With r2SCAN+rVV10, we obtain for the reaction O-H* + HfCl4 → O-HfCl3* + HCl at a full inhibitor layer of acetylacetone (enol) (bound by Hacac + OH* → C5H7O2* + H2O; 2.0 per nm²), less one molecule per cell, on amorphous TiO₂ surface with an OH density of 4.1 nm⁻² (1.46 nm² cell) (remark: one patch of a glass that a learned potential made) a Bader charge of the reacting H atom at the transition state of 0.56 e, a Bader charge of the reacting Hf atom at the transition state of 2.58 e and a Bader charge of the reacting Cl atom at the transition state of -0.67 e.

With r2SCAN+rVV10, we obtain for the reaction N-H* + HfCp2Cl2 → N-Hf(C5H5)2Cl* + HCl (HfCp2Cl2 = dichlorobis(cyclopentadienyl)hafnium) on AlN(0001) with 75% of the surface Al atoms bearing NH₂ and 25% bearing NH₃ (1.00 nm² cell) (remark: the polar slab has an unscreened field) a Bader charge of the reacting H atom at the transition state of 0.47 e, a Bader charge of the reacting Hf atom at the transition state of 2.31 e and a Bader charge of the reacting Cl atom at the transition state of -0.69 e.

Calculations on the reaction O-H* + Ru(EtCp)(NC4H4) → O-Ru(NC4H4)* + EtCpH (Ru(EtCp)(NC4H4) = (ethylcyclopentadienyl)(pyrrolyl)ruthenium) on hydroxylated m-ZrO₂(1̄11) surface (4.5 bridging OH/nm²) (1.33 nm² cell) with r2SCAN+rVV10 yield a Bader charge of the reacting H atom at the transition state of 0.35 e and a Bader charge of the reacting Ru atom at the transition state of 0.90 e.

Calculations on the reaction OH* + EtOH → OEt* + H2O (EtOH = ethanol) on TiN(111) with a full monolayer of O at the next-layer N lattice sites and 1/3 ML H bonded to O (0.93 nm² cell) with r2SCAN+rVV10 yield a Bader charge of the reacting H atom at the transition state of 0.65 e.

Calculations on the reaction O-H* + RuO4 → O-RuO3(OH)* on OH/NH-covered β-Si₃N₄(0001), with 6.0 OH nm⁻² and 6.0 NH nm⁻² (1.50 nm² cell) with r2SCAN+rVV10 (remark: the slab has a lower form) yield a Bader charge of the reacting H atom at the transition state of 0.64 e and a Bader charge of the reacting Ru atom at the transition state of 2.40 e.